- GaIn$_{4}$AsSb$_{4}$ in #44, ε$_{biax}$ = -1.2% in the (001) plane: optPBE-vdW E$_{strained}$ − E$_{unstrained}$ 1.816 meV per atom, half-trace of the in-plane stress tensor (compression negative) -0.707 GPa
- 2H-MoTe$_{2}$, ε = +2.25% along [1-100], all other strain components zero: r2SCAN+rVV10 E$_{strained}$ − E$_{unstrained}$ 4.696 meV per atom, uniaxial normal stress (compression negative) 2.684 GPa
- AlTe in #166, (0001) in-plane biaxial strain of +1.5%, no out-of-plane cell relaxation: r2SCAN+D3(BJ) E$_{strained}$ − E$_{unstrained}$ 4.010 meV per atom, half-trace of the in-plane stress tensor (compression negative) 1.330 GPa
- SnPb$_{3}$Se$_{3}$Te in #160, ε$_{biax}$ = -3% in the (0001) plane: GFN1-xTB (tight binding) E$_{strained}$ − E$_{unstrained}$ 11.51 meV per atom, half-trace of the in-plane stress tensor (compression negative) -2.209 GPa
- AlInNi$_{2}$Pt$_{2}$Ti$_{2}$ in #115, +1% strain applied along the [001] axis: SevenNet-0 (machine-learned potential) E$_{strained}$ − E$_{unstrained}$ 0.183 meV per atom, uniaxial normal stress (compression negative) 0.390 GPa
- 2H-barium nickelate, -2% uniaxial strain along [0001]: r2SCAN+rVV10 E$_{strained}$ − E$_{unstrained}$ 4.567 meV per atom, uniaxial normal stress (compression negative) -5.675 GPa
- In$_{5}$P$_{3}$AsSb in #8, ε$_{biax}$ = +2.25% in the (001) plane: GFN1-xTB (tight binding) E$_{strained}$ − E$_{unstrained}$ 6.120 meV per atom, half-trace of the in-plane stress tensor (compression negative) 1.563 GPa
- ZnMg$_{2}$O$_{3}$ in #9, ε$_{biax}$ = -1.2% in the (001) plane: PET-OMat-S (machine-learned potential) E$_{strained}$ − E$_{unstrained}$ 2.684 meV per atom, half-trace of the in-plane stress tensor (compression negative) -2.955 GPa
- AlB3N4 in P-4m2, +3.6% biaxial strain in the (001) plane: DFT (r2SCAN) E$_{strained}$ − E$_{unstrained}$ 35.57 meV per atom, half-trace of the in-plane stress tensor (compression negative) 22.12 GPa
- kesterite-type SnCu$_{2}$MgSe$_{4}$, [110]–[001] shear strain: +3%: optB88-vdW E$_{strained}$ − E$_{unstrained}$ 1.152 meV per atom, shear component of the stress tensor 0.824 GPa
- Ga2S2Te in I41md, +3% uniaxial strain along [100], other dimensions held: PET-OMAD-S (machine-learned potential) E$_{strained}$ − E$_{unstrained}$ 4.594 meV per atom, uniaxial normal stress (compression negative) 1.859 GPa
- Cs3TaS2Se2 in #42, +2% biaxial strain in the (001) plane: MACE-MPA-0 (machine-learned potential) E$_{strained}$ − E$_{unstrained}$ 3.045 meV per atom, half-trace of the in-plane stress tensor (compression negative) 0.582 GPa
- InPd$_{3}$ in #221, ε$_{biax}$ = -0.75% in the (111) plane: MACE-MPA-0 (machine-learned potential) E$_{strained}$ − E$_{unstrained}$ 1.297 meV per atom, half-trace of the in-plane stress tensor (compression negative) -1.676 GPa
- GaCu$_{2}$BS$_{4}$ in #82, +4.5% strain applied along the [100] axis: PET-OMAD-S+D3(BJ) (machine-learned potential) E$_{strained}$ − E$_{unstrained}$ 8.022 meV per atom, uniaxial normal stress (compression negative) 3.890 GPa
- Al$_{4}$GaN$_{5}$ in #71, ε = +3% along [010], all other strain components zero: DFT-PBEsol E$_{strained}$ − E$_{unstrained}$ 8.931 meV per atom, uniaxial normal stress (compression negative) 10.79 GPa
- ZnMg$_{3}$SeTe$_{3}$ in #8, (100) in-plane biaxial strain of +1.5%, no out-of-plane cell relaxation: PET-OMAD-S (machine-learned potential) E$_{strained}$ − E$_{unstrained}$ 3.751 meV per atom, half-trace of the in-plane stress tensor (compression negative) 1.290 GPa
- GaBP$_{2}$ in #160, (0001) in-plane biaxial strain of +3%, no out-of-plane cell relaxation: DFT (r2SCAN) E$_{strained}$ − E$_{unstrained}$ 22.41 meV per atom, half-trace of the in-plane stress tensor (compression negative) 7.123 GPa
- In5GaP5As in P3m1, -2% biaxial strain in the (11-20) plane: PET-OMat-S (machine-learned potential) E$_{strained}$ − E$_{unstrained}$ 7.772 meV per atom, half-trace of the in-plane stress tensor (compression negative) -2.433 GPa
- SnSr$_{2}$I$_{6}$ in #12, ε$_{biax}$ = +1.5% in the (001) plane: rVV10 E$_{strained}$ − E$_{unstrained}$ 1.578 meV per atom, half-trace of the in-plane stress tensor (compression negative) 0.374 GPa
- GaAlSrB$_{2}$O$_{7}$ in #146, ε$_{biax}$ = +3% in the (0001) plane: optPBE-vdW E$_{strained}$ − E$_{unstrained}$ 14.00 meV per atom, half-trace of the in-plane stress tensor (compression negative) 5.246 GPa
- rhombohedral BiFeO3 in R3c, -2% biaxial strain in the (0001) plane: MACE-MPA-0 (machine-learned potential) E$_{strained}$ − E$_{unstrained}$ 9.555 meV per atom, half-trace of the in-plane stress tensor (compression negative) -5.877 GPa
- Al$_{4}$InAs$_{2}$Sb$_{3}$ in #8, -1% strain applied along the [010] axis: DFT-PBEsol E$_{strained}$ − E$_{unstrained}$ 0.693 meV per atom, uniaxial normal stress (compression negative) -0.816 GPa
- CoZr$_{2}$Si$_{2}$ in #12, -1% strain applied along the [100] axis: PET-OMat-S (machine-learned potential) E$_{strained}$ − E$_{unstrained}$ 1.046 meV per atom, uniaxial normal stress (compression negative) -2.129 GPa
- scheelite-type SrMoO4 in I41/a, +4.5% biaxial strain in the (100) plane: PET-MAD-S 1.6 (machine-learned potential) E$_{strained}$ − E$_{unstrained}$ 17.89 meV per atom, half-trace of the in-plane stress tensor (compression negative) 4.160 GPa